revPBE gives AlB3N4 (R3m) a calculated lowest direct bandgap of 4.039 eV.
HSE06 gives ScGe2SbTe5 (P3m1) a calculated lowest direct bandgap of 0.634 eV.
LDA predicts that CuInGeS4 (I-4) (under biaxial strain of +2.4% in the (001) plane) has a calculated lowest direct bandgap of 1.239 eV.
PBE predicts that BaSrHfZrO6 (F-43m) (-1% biaxial strain in the (001) plane) has a calculated lowest direct bandgap of 3.415 eV.
HSE06@PBE predicts that Tl2SiF6 (Fm-3m) (under biaxial strain of -2% in the (111) plane) has a calculated lowest direct bandgap of 5.999 eV.
HSE06@PBE predicts that ordered Mg0.5Cd0.25Zn0.25S (P4mm) has a calculated lowest direct bandgap of 2.252 eV.
GW (G0W0@PBE) gives Ga4Al2P5As (Cm) (-2% biaxial strain in the (001) plane) a calculated lowest direct bandgap of 2.195 eV.
PBEsol predicts that Na2BiVO6 (R3) has a calculated lowest direct bandgap of 1.198 eV.